Simulation summary

[TASK on r2SCAN+rVV10 geometries] ferroelectric Pca2_1 Hf0.5Zr0.5O2(001) film sandwiched between Au(111) electrodes under short-circuit conditions, 8 cation planes thick, ordered alloy, fcc Au strained to fit the film, abrupt single-domain model, polarization counted from cubic fluorite (remark: the same calculation in r2SCAN+rVV10 missed its lab check; an electrode reconstructed; includes any change in the interface's bonding): change in the electron barrier on polarization switching (pointing away from the electrode minus toward it) = -0.11 eV
[PBEsol with a finer k-mesh on r2SCAN+rVV10 geometries] ferroelectric Pca2_1 Hf0.5Zr0.5O2(001) film sandwiched between Mo(110) electrodes under short-circuit conditions, 8 cation planes thick, ordered alloy, bcc Mo strained to fit the film, abrupt single-domain model, polarization counted from cubic fluorite, with La in place of all the outermost cations and 1/2 O removed for each outermost cation at its top interface, at the bottom electrode (remark: the same calculation in r2SCAN+rVV10 missed its lab check; includes any change in the interface's bonding): change in the electron barrier on polarization switching (pointing away from the electrode minus toward it) = 0.10 eV
[PBEsol with a finer k-mesh on r2SCAN+rVV10 geometries] polar o-phase (Pca21) HfO2(001) with IrAl(110) top and bottom contacts shorted together, 8 cation planes thick, CsCl-type IrAl strained to fit the film, abrupt single-domain model, polarization counted from cubic fluorite (remark: the same calculation in r2SCAN+rVV10 missed its lab check; sensitive to the k-mesh; includes any change in the interface's bonding): change in the electron barrier on polarization switching (pointing away from the electrode minus toward it) = -0.20 eV
[r2SCAN+rVV10] BaTiO3(001) thin-film capacitor (polar tetragonal P4mm phase) with TiN(001) electrodes at zero bias (short circuit), 17 cation planes thick, ending in BaO, rock-salt TiN strained to fit the film, abrupt single-domain model (remark: this method missed its lab check; the electrode is strained by up to 6.1%; carriers spilled into the film in r2SCAN+rVV10, so barriers and fields reflect a pinned band edge, not the interface; electrons in the film probably pin an interface's barrier; includes any change in the interface's bonding): change in the electron barrier on polarization switching (pointing away from the electrode minus toward it) = -0.47 eV
[TASK on r2SCAN+rVV10 geometries] ferroelectric o-phase (Pca21) Hf0.5Zr0.5O2 (001) layer between two grounded Ti-terminated TiN (111) contacts, 8 cation planes thick, ordered alloy, rock-salt TiN strained to fit the film, abrupt single-domain model, polarization counted from cubic fluorite, with Mo in place of the metal of the electrode's first plane at its top interface, at the bottom electrode (remark: the same calculation in r2SCAN+rVV10 missed its lab check; includes any change in the interface's bonding): change in the electron barrier on polarization switching (pointing away from the electrode minus toward it) = 0.72 eV
[RPBE on r2SCAN+rVV10 geometries] ferroelectric o-phase (Pca21) ZrO2 (001) layer between two grounded Ti-terminated TiN (111) contacts, 8 cation planes thick, rock-salt TiN strained to fit the film, abrupt single-domain model, polarization counted from cubic fluorite (remark: the same calculation in r2SCAN+rVV10 missed its lab check; a band edge is near the Fermi level in r2SCAN+rVV10, so carriers may spill into the film; electrons in the film probably pin an interface's barrier; includes any change in the interface's bonding): change in the electron barrier on polarization switching (pointing away from the electrode minus toward it) = 0.49 eV
[r2SCAN+rVV10] slab of hexagonal wurtzite Al0.67Sc0.33N(0001) in contact on both sides with the (0001) surface of short-circuited cobalt electrodes, 8 cation planes thick, ordered alloy with zigzag chains of the rarer cation, hcp Co strained to fit the film, abrupt single-domain model (remark: this method missed its lab check; an electrode reconstructed; includes any change in the interface's bonding): change in the electron barrier on polarization switching (pointing away from the electrode minus toward it) = -0.12 eV, effective screening length = -0.005 Å
[r2SCAN+rVV10] MFM capacitor at 0 V (ferroelectric: Pca21 Hf0.5Zr0.5O2 (111), both electrodes: Rh (111)), 6 cation planes thick, ordered alloy, fcc Rh strained to fit the film, abrupt single-domain model, polarization counted from cubic fluorite, with 1/2 O removed and 1/2 F added for each outermost cation at its top interface, at the bottom electrode (remark: this method missed its lab check; includes any change in the interface's bonding): change in the electron barrier on polarization switching (pointing away from the electrode minus toward it) = -0.15 eV, effective screening length = -0.020 Å
[spin-polarized r2SCAN+rVV10 on geometries relaxed without spin] a shorted capacitor of polar (Pca21) Hf0.5Zr0.5O2 (001) between O-ended RuO2(100) electrodes, 8 cation planes thick, ordered alloy, rutile RuO2 strained to fit the film, abrupt single-domain model, polarization counted from cubic fluorite, with 1 O removed for each outermost cation at its top interface, at the bottom electrode (remark: the same calculation in r2SCAN+rVV10 missed its lab check; an electrode reconstructed; sensitive to spin; includes any change in the interface's bonding): change in the electron barrier on polarization switching (pointing away from the electrode minus toward it) = 1.89 eV
[PBEsol with a finer k-mesh on r2SCAN+rVV10 geometries] MFM capacitor at 0 V (ferroelectric: Pca21 Hf0.5Zr0.5O2 (111), both electrodes: Ir (111)), 6 cation planes thick, ordered alloy, fcc Ir strained to fit the film, abrupt single-domain model, polarization counted from cubic fluorite, with 1/2 O added for each outermost cation at its top interface, at the bottom electrode (remark: the same calculation in r2SCAN+rVV10 missed its lab check; includes any change in the interface's bonding): change in the electron barrier on polarization switching (pointing away from the electrode minus toward it) = -0.10 eV
[PBEsol with a finer k-mesh on r2SCAN+rVV10 geometries] a shorted capacitor of polar (Pca21) Hf0.5Zr0.5O2 (001) on Ti-ended TiN(111) and under Mo(110), 8 cation planes thick, ordered alloy, rock-salt TiN and bcc Mo strained to fit the film, abrupt single-domain model, polarization counted from cubic fluorite, at the bottom electrode (remark: the same calculation in r2SCAN+rVV10 missed its lab check; includes any change in the interface's bonding): change in the electron barrier on polarization switching (pointing away from the electrode minus toward it) = 0.54 eV
[LDA on r2SCAN+rVV10 geometries] a shorted capacitor of polar (Pca21) Hf0.5Zr0.5O2 (001) between Cu(111) electrodes, 8 cation planes thick, ordered alloy, fcc Cu strained to fit the film, abrupt single-domain model, polarization counted from cubic fluorite (remark: the same calculation in r2SCAN+rVV10 missed its lab check; includes any change in the interface's bonding): change in the electron barrier on polarization switching (pointing away from the electrode minus toward it) = -0.79 eV